Simulation summary

Crystal; Space group; System; Functional; Remark; Largest on-site spin moment [μB]
awaruite (Ni3Fe); -; tantalum substitutional on iron (TaFe), 1 in 8; hybrid DFT (HSE06); -; 3.609
titanium tin telluride (Ti4SnTe8); F-43m; (001) surface plane, 5.6 Å film; DFT (PBEsol); -; 0.000
strontium chromium oxide (Sr3Cr2O8); R-3m; -; hybrid DFT (HSE06); -; 1.051
MnAu2Ag intermetallic; I-4m2; (100) surface plane, 8.0 Å film; DFT (PBEsol); -; 4.238
MnCO3(010) surface; P2/c; 14.3 Å film; hybrid DFT (HSE06); not the ground state; 4.489
vanadium ruthenium silicide (VRu2Si); P4/mmm; -; HISS; -; 1.384
LiPVO4F; P-1; Mo substituting for V (site 1 of 2), 16.7% Mo; DFT (PBEsol); doubtful: two programs disagree under PBEsol; 1.723
MnAgAl2 intermetallic; P4/mmm; (110) surface plane, 9.8 Å film; DFT (LDA); -; 3.020